crystal; symmetry; system; theory; remark; result; experimental value
ilmenite-type MnGeO3; -; +1% uniaxial strain along [0001]; DFT (PBEsol); doubtful; hole mass (harmonic mean over directions) 2.402 m_e; -
Zn4S3Te; Cm; at 6 GPa; PBE+D3(BJ); doubtful; hole mass (harmonic mean over directions) 0.343 m_e; -
InGaO3; #8; -3.6% uniaxial strain along [010], other dimensions held; r2SCAN meta-GGA; -; hole mass (harmonic mean over directions) 3.868 m_e; -
As6SSe4Te4; -; nanosheet; r2SCAN meta-GGA; doubtful; hole mass (harmonic mean over directions) 0.433 m_e; -
ordered In0.75Ga0.25Te; #156; -3% biaxial strain in the (0001) plane, other dimensions held; PBE+D3; -; "hole mass (harmonic mean over directions) 0.133 m_e; energy relative to the unstrained cell 14.32 meV/atom; mean in-plane stress, positive in tension -2.324 GPa"; -
Cu2ZnHfSe4; #82; -1% uniaxial strain along [001]; DFT (PBEsol); doubtful; hole mass (harmonic mean over directions) 0.640 m_e; -
K3Sb; P63/mmc; at 4 GPa; GLLB-SC; doubtful; hole mass (harmonic mean over directions) 1.690 m_e; -
AgH4YO4; #10; -; PBE+D3(BJ); doubtful; hole mass (harmonic mean over directions) 2.413 m_e; -
ordered Cd0.5Zn0.5F2; -; nanosheet; PBE+SOC; doubtful; hole mass (harmonic mean over directions) 2.104 m_e; -
Cu3BiS3; P212121; -; DFT (PBE); -; hole mass (harmonic mean over directions) 0.742 m_e; -
GeSi5C5Sn; R3; +2% biaxial strain in the (0001) plane; DFT (PBE); doubtful; hole mass (harmonic mean over directions) 2.550 m_e; -
LuAl3O6; #146; -; r2SCAN meta-GGA; -; hole mass (harmonic mean over directions) 2.449 m_e; -
ordered Cd0.5Hg0.5Cl2; #12; -; DFT-LDA; -; "hole mass (harmonic mean over directions) 1.064 m_e; shear modulus (Hill average) 12.46 GPa; Young's modulus (Hill average) 33.07 GPa; Poisson's ratio (Hill average) 0.327"; -
ordered Ga0.25Sc0.75N; #6; -; DFT (PBEsol); -; hole mass (harmonic mean over directions) 0.387 m_e; -
InGa4P3As2; R3m; +1% biaxial strain in the (10-10) plane; DFT (PBEsol); -; "hole mass (harmonic mean over directions) 0.128 m_e; energy relative to the unstrained cell 1.950 meV/atom; mean in-plane stress, positive in tension 1.494 GPa"; -
ordered Ga0.5Al0.5Sb; #31; -; DFT (PBEsol); -; hole mass (harmonic mean over directions) 0.099 m_e; -
LiBr; #225; on the lattice of LiCl; DFT (PBE); -; hole mass (harmonic mean over directions) 0.825 m_e; -
ordered Hf0.75Zr0.25O2; #38; -0.8% uniaxial strain along [010]; DFT (PBEsol); doubtful; hole mass (harmonic mean over directions) 1.157 m_e; -
Mg6S5Se; #156; +2% biaxial strain in the (10-10) plane, other dimensions held; DFT (PBEsol); -; "hole mass (harmonic mean over directions) 0.686 m_e; energy relative to the unstrained cell 6.893 meV/atom; mean in-plane stress, positive in tension 2.314 GPa"; -
ordered Sc0.4In0.2Al0.4N; #166; -; DFT (PBE); -; hole mass (harmonic mean over directions) 0.619 m_e; -
Ta2NbVO10; #38; -; r2SCAN+D3(BJ); doubtful; hole mass (harmonic mean over directions) 2.745 m_e; -
Li3Hg2SbO6; #12; -; AM05; -; hole mass (harmonic mean over directions) 1.259 m_e; -
Pb2SnTiO6; #25; -; r2SCAN meta-GGA; -; hole mass (harmonic mean over directions) 0.604 m_e; -
GeSiO4; F-43m; on the lattice of SnSiO4; SCAN; doubtful; hole mass (harmonic mean over directions) 1.835 m_e; -
CdGaS2Cl; #10; -; DFT (PBE); -; hole mass (harmonic mean over directions) 0.840 m_e; -
MnAl2Te4; #121; +1.8% shear strain between [001] and [100]; DFT (PBE); -; "hole mass (harmonic mean over directions) 0.708 m_e; largest spin moment on one atom 4.056 μB; energy relative to the unstrained cell 0.555 meV/atom; shear stress 0.308 GPa"; -
CsRbZrBr3I3; #5; -; DFT (PBE); -; hole mass (harmonic mean over directions) 0.971 m_e; -
InGaScAlO6; #8; +0.75% biaxial strain in the (001) plane; DFT (PBE); doubtful; hole mass (harmonic mean over directions) 2.323 m_e; -
ordered ScIn0.5Ga0.5O3; #146; -; DFT (PBEsol); doubtful; hole mass (harmonic mean over directions) 1.445 m_e; -
BaTiO3; #221; on the lattice of PbTiO3; DFT (PBEsol); doubtful; hole mass (harmonic mean over directions) 1.067 m_e; -
SiC; #156; +1.5% biaxial strain in the (10-10) plane; r2SCAN meta-GGA; -; hole mass (harmonic mean over directions) 0.558 m_e; unstrained SiC (6H, P63mc): hole mass = 1 m_e
ordered Hf0.5Zr0.5MoO4; #10; -; DFT (PBEsol); doubtful; hole mass (harmonic mean over directions) 1.275 m_e; -